According to r²SCAN, LaYNiPt (space group Amm2) has a width of the energy range where the principal components of Re ε differ in sign of 0.00 eV and an average interband ε₂ between 800 and 2500 nm of 29.

At the r²SCAN level, YNiIn (space group Pnma) shows a width of the energy range where the principal components of Re ε differ in sign of 0.00 eV and an average interband ε₂ between 800 and 2500 nm of 38.

At the r²SCAN level, Hf2Ir2Sn (space group P4/mbm) shows a width of the energy range where the principal components of Re ε differ in sign of 0.00 eV and an average interband ε₂ between 800 and 2500 nm of 52.

At the r²SCAN level, ScZr₅Al₂ (space group Pbam) shows a width of the energy range where the principal components of Re ε differ in sign of 0.00 eV and an average interband ε₂ between 800 and 2500 nm of 53.

At the r²SCAN level, ZrNi₄Zn₈ (space group I4/mmm) shows a width of the energy range where the principal components of Re ε differ in sign of 0.00 eV and an average interband ε₂ between 800 and 2500 nm of 48.

At the r²SCAN level, CaPtP (space group I4₁md) shows a width of the energy range where the principal components of Re ε differ in sign of 0.00 eV and an average interband ε₂ between 800 and 2500 nm of 26.

At the r²SCAN level, SrCa₂Ir (space group Pnma) shows a width of the energy range where the principal components of Re ε differ in sign of 0.00 eV and an average interband ε₂ between 800 and 2500 nm of 24.

According to r²SCAN, Ho₂InGe₂ (space group P4/mbm) has a width of the energy range where the principal components of Re ε differ in sign of 0.00 eV and an average interband ε₂ between 800 and 2500 nm of 29.

According to r²SCAN, Sc₄Cu₂AgAl (space group R-3m) has a width of the energy range where the principal components of Re ε differ in sign of 0.00 eV and an average interband ε₂ between 800 and 2500 nm of 20.

At the r²SCAN level, FeCoPd₄ (space group P4/mmm) shows a width of the energy range where the principal components of Re ε differ in sign of 0.00 eV and an average interband ε₂ between 800 and 2500 nm of 35.

At the r²SCAN level, Sr₅Cu₃ (space group I4/mcm) shows a width of the energy range where the principal components of Re ε differ in sign of 0.00 eV and an average interband ε₂ between 800 and 2500 nm of 36.

According to r²SCAN, Sc₃RhGa₃ (space group C2/m) has a width of the energy range where the principal components of Re ε differ in sign of 0.00 eV and an average interband ε₂ between 800 and 2500 nm of 37.